{"formula": "Nb adatom on Ta(110)", "xc": "r²SCAN+rVV10", "remark": "this method missed its lab check on metal adatoms; functionals disagree on its spin", "adsorption energy from the free atom (negative if bound) [eV]": -5.845}
{"formula": "lone V ad-atom directly on AlN(10-10), with no layer in between", "xc": "GGA-PBEsol", "remark": "the same calculation in r2SCAN+rVV10 missed its lab check on metal adatoms", "adsorption energy from the free atom (negative if bound) [eV]": -3.604}
{"formula": "Nb monomer on Nb(100)", "xc": "RPBE", "remark": "the same calculation in r2SCAN+rVV10 missed its lab check on metal adatoms", "adsorption energy from the free atom (negative if bound) [eV]": -6.093}
{"formula": "single Cu adatom on monolayer h-BN under 1.5% of biaxial tension", "xc": "r²SCAN+rVV10", "remark": "this method missed its lab check on metal adatoms", "adsorption energy from the free atom (negative if bound) [eV]": -0.605}
{"formula": "a single Si adatom on α-quartz SiO2(0001) with 9.7 geminal silanols per nm²", "xc": "rev-vdW-DF2", "remark": "not checked against measurements; the adatom is only metastable, as it can react with the surface", "adsorption energy from the free atom (negative if bound) [eV]": -0.846}
{"formula": "Ta adatom on Os(0001)", "xc": "RPBE", "remark": "the same calculation in r2SCAN+rVV10 missed its lab check on metal adatoms", "adsorption energy from the free atom (negative if bound) [eV]": -7.375}
{"formula": "Ge monomer on bare MgO(100)", "xc": "GGA-PBEsol", "remark": "not checked against measurements", "adsorption energy from the free atom (negative if bound) [eV]": -1.725}
{"formula": "one chromium atom adsorbed on the bare (001) face of β-phase Mo2N", "xc": "rev-vdW-DF2", "remark": "the same calculation in r2SCAN+rVV10 missed its lab check on metal adatoms", "adsorption energy from the free atom (negative if bound) [eV]": -2.645}
{"formula": "one gallium atom adsorbed on a 1T-phase PtS2 monolayer", "xc": "HSE06+D3(BJ)//r²SCAN+rVV10", "remark": "the same calculation in r2SCAN+rVV10 missed its lab check on metal adatoms; D3's coefficients switch near this geometry; may depend on the cell and k-mesh", "adsorption energy from the free atom (negative if bound) [eV]": -1.778}
{"formula": "Ge adatom on Al(111)", "xc": "GGA-PBEsol", "remark": "not checked against measurements", "adsorption energy from the free atom (negative if bound) [eV]": -4.019}
{"formula": "single Ag adatom on W(110) with both in-plane lattice constants reduced by 3%", "xc": "RPBE", "remark": "the same calculation in r2SCAN+rVV10 missed its lab check on metal adatoms", "adsorption energy from the free atom (negative if bound) [eV]": -2.287}
{"formula": "a single Rh adatom on Mo(211)", "xc": "r²SCAN+rVV10", "remark": "this method missed its lab check on metal adatoms; the program warned about an electronic state; the slab's magnetism may be an artefact", "adsorption energy from the free atom (negative if bound) [eV]": -6.163}
{"formula": "Ta/Pt(111) (single adatom, 1.5% biaxial tensile strain)", "xc": "RPBE", "remark": "the same calculation in r2SCAN+rVV10 missed its lab check on metal adatoms; the program warned about an electronic state", "adsorption energy from the free atom (negative if bound) [eV]": -7.714}
{"formula": "single W adatom on the Ru_0.75Mg_0.25 top layer of Ru(0001)", "xc": "RPBE", "remark": "the same calculation in r2SCAN+rVV10 missed its lab check on metal adatoms; the added element's arrangement is assumed", "adsorption energy from the free atom (negative if bound) [eV]": -6.735}
{"formula": "a single Ag adatom on monolayer WSe2 under 1.5% of biaxial tension", "xc": "r²SCAN+rVV10", "remark": "this method missed its lab check on metal adatoms", "adsorption energy from the free atom (negative if bound) [eV]": -0.720}
{"formula": "single H adatom on a bare TiO2 anatase (101) slab", "xc": "GGA-PBEsol", "remark": "not checked against measurements", "adsorption energy from the free atom (negative if bound) [eV]": -2.441}
{"formula": "Mn₁ on 1.5% biaxially strained (tensile) monolayer MoS2", "xc": "GGA-PBEsol", "remark": "the same calculation in r2SCAN+rVV10 missed its lab check on metal adatoms; functionals disagree on its spin", "adsorption energy from the free atom (negative if bound) [eV]": -1.807}
{"formula": "Ta/Ir(111) (single adatom, 1.5% biaxial tensile strain)", "xc": "GGA-PBEsol", "remark": "the same calculation in r2SCAN+rVV10 missed its lab check on metal adatoms", "adsorption energy from the free atom (negative if bound) [eV]": -9.025}
{"formula": "isolated Bi adatom on F-passivated Si(111) with one F per top-layer Si atom", "xc": "rev-vdW-DF2", "remark": "the same calculation in r2SCAN+rVV10 missed its lab check on metal adatoms; the adatom is metastable, as it's lower once it enters or rearranges the surface; an idealized termination", "adsorption energy from the free atom (negative if bound) [eV]": -0.191}
{"formula": "single zinc atom on the TiN(111) surface capped by a full NH monolayer at the lattice sites of the next nitrogen layer", "xc": "r²SCAN+rVV10", "remark": "this method missed its lab check on metal adatoms; an idealized termination", "adsorption energy from the free atom (negative if bound) [eV]": -0.210}
{"formula": "single Ge adatom on monolayer MoTe2", "xc": "rev-vdW-DF2", "remark": "not checked against measurements; functionals disagree on its spin", "adsorption energy from the free atom (negative if bound) [eV]": -1.287}
{"formula": "a single Rh adatom on monolayer 1T-HfS2", "xc": "r²SCAN+rVV10", "remark": "this method missed its lab check on metal adatoms", "adsorption energy from the free atom (negative if bound) [eV]": -4.204}
{"formula": "single Co adatom on the Cu_0.75Sn_0.25 top layer of Cu(111)", "xc": "RPBE", "remark": "the same calculation in r2SCAN+rVV10 missed its lab check on metal adatoms; the added element's arrangement is assumed", "adsorption energy from the free atom (negative if bound) [eV]": -2.502}
{"formula": "Os adatom on Hf(0001)", "xc": "RPBE", "remark": "the same calculation in r2SCAN+rVV10 missed its lab check on metal adatoms; the slab's magnetism may be an artefact", "adsorption energy from the free atom (negative if bound) [eV]": -7.306}